Computed values

CdSeO3 (Pnma) by r2SCAN+rVV10 -> net magnetic moment μ 0.00 μ_B/atom
Ba2Hg3Sn (Cm) by r2SCAN+rVV10 -> net magnetic moment μ 0.00 μ_B/atom